DFT results

According to HSE06 hybrid DFT, a Si dangling bond (backed by two C and one N) with added F near the interface of nitrided SiO2 on 4H-SiC(11-20) (0.7 Å into the 4H-SiC from interface 2) (remark: one site in one model; the site was built around H, so may be tight; a lower structure may be missing; not checked against measurements) has a binding energy (positive if bound) relative to interstitial F 6.8 Å into the 4H-SiC (Fermi level at the VBM of 4H-SiC) of 5.18 eV, a binding energy (positive if bound) relative to interstitial F 6.8 Å into the 4H-SiC (Fermi level at mid-gap of 4H-SiC) of 6.92 eV and a binding energy (positive if bound) relative to interstitial F 6.8 Å into the 4H-SiC (Fermi level at the CBM of 4H-SiC) of 4.99 eV.